According to r2SCAN molecular dynamics, the recoil ejection of As from the surface of adsorbate-free GaAs(110) (kick 25° from the outward normal at a random open azimuth to the As atom, which has 3 As-Ga bonds to the surface and is outermost, 1.35 nm² cell at 0 K, one trajectory after a recoil of 9.215 eV) has a kinetic energy of the arsenic atom's motion normal to the surface at 123.11 fs into the trajectory of 1.06 eV, a kinetic energy of the arsenic atom's motion normal to the surface at 159.6 fs into the trajectory of 0.73 eV and a kinetic energy of the arsenic atom's motion normal to the surface at 194.37 fs into the trajectory of 0.63 eV.